{"compound": "rutile GeO2", "system": "Ag interstitial migration, path: the lowest for long-range travel along one line, charge +1", "method": "r2SCAN", "remark": "a rival form or path lies close; not checked against measurements", "migration volume (positive if pressure raises the barrier) [Å³]": 1.7, "slope of migration energy vs. tensile biaxial strain in the (001) plane [meV/%]": -46, "minimum strain derivative of the migration barrier over orientations, uniaxial stress along [100] (tensile strain positive) [meV/%]": -60, "largest (most positive) strain coefficient of the migration energy among orientations, under uniaxial tension along [100] [meV/%]": 36}